Simulation summary

Crystal	Symmetry	Functional	Result
BaMnO2I	#63	HSE06	calculated band gap 3.92 eV
Hg3SnSe2F6	#12	r²SCAN	electrons per atom (filled shells, Hg 5d) 9.9; band centre from the valence band top (filled shells, Hg 5d) -4.86 eV; electrons per atom (filled shells, Sn 5s) 0.5; band centre from the valence band top (filled shells, Sn 5s) -6.30 eV; electrons per atom (filled shells, Sn 5p) 0.7; band centre from the valence band top (filled shells, Sn 5p) -3.81 eV
Hf-Fe-Ir compound HfFe4Ir	#216	r²SCAN with spin–orbit coupling	orbital moments (spins along a, Hf) -0.038 μB; orbital moments (spins along a, Fe) 0.072 μB; orbital moments (spins along a, Ir) 0.152 μB
vanadium chromium gallium nitride (V4Cr2Ga3N3)	#15	r²SCAN	nearest neighbours (V–N) 1.98 Å; nearest neighbours (Cr–N) 2.04 Å; nearest neighbours (Cr–Ga) 2.64 Å
Sc-Ir-Zn compound ScIrZn2	#139	r²SCAN	states at the Fermi level per eV per atom of its element (Sc 3d) 0.35; states at the Fermi level per eV per atom of its element (Ir 5d) 0.32; states at the Fermi level per eV per atom of its element (Zn 3d) 0.006
ZrAu2Zn8	Immm	r²SCAN	mean Bader charge (Zr) 1.41 e; mean Bader charge (Au) -0.95 e; mean Bader charge (Zn) 0.06 e
AgGaSiSe4	#82	r²SCAN+rVV10	gap slope with pressure 93.1 meV/GPa; calculated gap slope with log volume -3.66 eV; calculated least direct gap slope with log volume -1.81 eV; hydrostatic bulk modulus 39.3 GPa
Zr-Ni-Ga compound ZrNi4Ga	#216	r²SCAN	interband ε2 (0.5 eV) 118; interband ε2 (0.75 eV) 54; interband ε2 (1 eV) 35; interband ε2 (1.25 eV) 37; interband ε2 (1.5 eV) 31; interband ε2 (2 eV) 18
SrTh(BO3)2	#148	HSE06	calculated least direct gap 6.38 eV; calculated band gap with spin-orbit coupling 6.33 eV; calculated least direct gap with spin-orbit coupling 6.33 eV
strontium magnesium manganese selenide (SrMg2MnSe4)	#63	r²SCAN	electron density of states mass 1.3 m_e; effective density of conduction states at 300 K 3.8e+19 per cm³; distance to the next conduction band of its spin 0.03 eV; hole mass 1.3 m_e; hole density of states mass 1.7 m_e; effective density of valence states at 300 K 5.5e+19 per cm³
La-Ag-Au-Zn compound La2AgAu4Zn3	#115	r²SCAN	reflectance (450 nm) 50 %; reflectance (550 nm) 64 %; reflectance (633 nm) 69 %; reflectance (650 nm) 68 %
BiNiIO6	P-31c	r²SCAN	energy of formation -0.85 eV/atom
silver fluoride (AgF3)	#62	r²SCAN	hole mass (along c) 0.44 m_e; hole mass (along a) 0.69 m_e; hole mass (along b) 0.81 m_e
LaAu3Ga7	R-3c	r²SCAN	colour CIELAB (L*) 85; colour CIELAB (a*) 0.00; colour CIELAB (b*) 1; colour CIELAB (C*) 1
TlBH4	#216	r²SCAN	electrons per atom (filled shells, H 1s) 1.0; band centre from the valence band top (filled shells, H 1s) -2.89 eV
Pd-Au-Zn compound PdAu6Zn2	#12	r²SCAN	plasma frequency 7.13 eV; rms Fermi velocity 10.6 ×10⁵ m/s; resistivity times mean free path 10.5 ×10⁻¹⁶ Ω m²; lowest plasma frequency 5.67 eV; highest plasma frequency 7.83 eV; resistivity times mean free path along best axis 8.75 ×10⁻¹⁶ Ω m²
LiZn(CO3)(OH)	Pmn21	r²SCAN shifted to the HSE06 gap	refractive index at 589 nm (along a) 1.50; refractive index at 589 nm (along b) 1.64; refractive index at 589 nm (along c) 1.62
KMn(CO3)(PO4)	#4	r²SCAN+U	net moment 0.00 μB/atom
V12Ga3Sn	Pmmm	r²SCAN	mean Bader charge (V) 0.40 e; mean Bader charge (Ga) -1.16 e; mean Bader charge (Sn) -1.28 e
PaOSeI	R3m	r²SCAN+rVV10	mean Bader basin volume (Pa) 17.5 Å³; mean Bader basin volume (O) 10.8 Å³; mean Bader basin volume (Se) 31.1 Å³; mean Bader basin volume (I) 37.6 Å³
actinium iron protactinium oxide (AcFe2PaO8)	#119	r²SCAN+U	energy of formation -2.55 eV/atom
scandium platinum silicide (ScPtSi)	#187	r²SCAN	field gradient Vzz (Si) 4.63 ×10²¹ V/m²; field gradient's asymmetry (Si) 0.00
Ca5Bi3	P63/mcm	r²SCAN+rVV10	net moment 0.12 μB/atom
Sc-Zr-Bi compound ScZr2Bi	#63	r²SCAN	electrons per atom (filled shells, Bi 6p) 3.9; band centre from the Fermi level (filled shells, Bi 6p) -3.29 eV
Nd3Si2S8I	#15	r²SCAN	mean Bader basin volume (Nd) 19.2 Å³; mean Bader basin volume (Si) 5.2 Å³; mean Bader basin volume (S) 27.9 Å³; mean Bader basin volume (I) 45.5 Å³
manganese chromium telluride (MnCr3Te8)	#166	r²SCAN+rVV10	states at the Fermi level 0.36 per eV per atom
Rb4SiS4	#137	r²SCAN+rVV10 shifted to the HSE06 gap	refractive index at long wavelengths 1.86; electronic permittivity 3.45; refractive index at 589 nm 1.91; birefringence at long wavelengths 0.008; birefringence at 589 nm 0.008; Abbe number 23
Mg-Ni-Cu compound MgNiCu2	#123	r²SCAN	bulk modulus 128 GPa
manganese tungsten silicide (Mn2WSi)	#123	r²SCAN	interband ε2 (3 eV) 17; interband ε2 (5 eV) 12
LaPd4Sb2	P42/mnm	r²SCAN	colour CIELAB (L*) 76; colour CIELAB (a*) 0.00; colour CIELAB (b*) 4; colour CIELAB (C*) 4
W-Fe-Co compound W2Fe3Co	#194	r²SCAN	plasma frequency 2.50 eV; rms Fermi velocity 2.07 ×10⁵ m/s; resistivity times mean free path 17.9 ×10⁻¹⁶ Ω m²; lowest plasma frequency 2.36 eV; highest plasma frequency 2.77 eV; resistivity times mean free path along best axis 15.2 ×10⁻¹⁶ Ω m²
Pb2CuPuO8	C2/m	r²SCAN shifted to the HSE06 gap	refractive index at 589 nm (at 7° from a) 2.44; refractive index at 589 nm (nearly perpendicular to the ab plane) 2.74; refractive index at 589 nm (nearly perpendicular to the ac plane) 3.61